Calculated properties

[DD-PBE0 on HSE06 geometries] baddeleyite (zirconium oxide), F_{O}–Sr_{Zr} complex, charge 0, spin 1/2, on the O site with 3 Zr at a mean 2.09 Å, about C1 symmetry, nucleus: Sr with 1 F at 2.30 Å and 6 O at 2.32 to 2.48 Å, part of the defect, 2.38 Å from the atom with the most spin (remark: this charge is never the stable one): quadrupole coupling eQVzz/h of ⁸⁷Sr = -65.7 MHz, net spin on the atom (in its Voronoi cell) = 0.017 electrons